crystal	case	functional	local spin population from Voronoi analysis [electrons]
β-gallia	defect pair of a Fe dopant on a Ga site and a Zr dopant on a Ga site, charge +1, spin 5/2, on the Ga site with 6 O at a mean 2.00 Å and the Ga site with 6 O at a mean 2.00 Å, about C1 symmetry, nucleus: Zr with 6 O at 2.01 to 2.17 Å, part of the defect, 3.13 Å from the atom with the most spin	DD-PBE0 on HSE06 geometries	0.001